{"formula": "Au₃FrS₂", "sg": "P3̄m1", "xc": "r2SCAN+rVV10 shifted to the HSE06 gap", "refractive index at 589 nm (across c)": 2.69, "refractive index at 589 nm (along c)": 2.39}
{"formula": "F₉O₃V₄", "sg": "P1", "xc": "r2SCAN+U shifted to the HSE06 gap", "refractive index at 589 nm (at 3° from c)": 1.65, "refractive index at 589 nm (at 20° from a)": 1.93, "refractive index at 589 nm (at 21° from b)": 2.02}